Computed values

- W3TiRh2 in Fmm2: HSE06 calculated bandgap 0.00 eV
- ordered AlSb0.5As0.5 in P4/mmm, -1.2% uniaxial strain along [110]: TM calculated bandgap 0.00 eV
- ordered AgAlSe0.5S1.5 in C2: LDA calculated bandgap 1.62 eV
- Cd2Zn4SeS5 in P1: HSE06 calculated bandgap 2.58 eV